Within GGA-PBEsol, the band of the bend of OH bonded to Si (mixed with the Si-O stretch of O bonded to Hf and Si; Si-O stretch of OH bonded to Si; the higher in wavenumber of 2 such; one mode per cell) at the reacting site after the step O-H* + (O)2Hf(C5H5)(NMe2)* → (O)3Hf(C5H5)* + HNMe2 (earlier: HfCp(NMe2)3 binds at O-H and loses NMe2 as HNMe2, then the grafted group loses NMe2 as HNMe2 to another O-H) on amorphous SiO2 surface model (OH coverage = 4.1 nm⁻²) (1.5 nm² supercell) (remark: not checked against measurements; one small patch, and a learned potential made the glass; the product may have lower forms) is found to have an infrared intensity (per cell, field normal to the surface) of 270 km/mol.